With rev-vdW-DF2, we obtain for outward diffusion of nitrogen at the Si-terminated hexagonal MoSi2(10-11) surface (N adlayer at 9.8 at./nm² (7 at./cell), only the most weakly held atom starting below the surface, from its energetically preferred site within a depth of 2.15 Å to its preferred surface site) (remark: not checked against measurements; the layer reconstructs the surface, and other reconstructions may be lower; a whole plane shifted sideways, so it may depend on the slab's size; the highest saddle may be that of a move along the surface; rough, as the saddle is mainly a motion of other atoms) a zero-point correction to the barrier of -0.03 eV and a rate prefactor (300 °C) of 7.8e+12 s⁻¹.